Computed values

At the PBE level, a 2D slab of Bi3SbTeSe5 (remark: doubtful: it includes the strain energy of another functional's geometry) shows an enthalpy of mixing from the two-dimensional end members Bi3SbTe6 and Bi3SbSe6 of the same structure type of 18.59 meV per atom.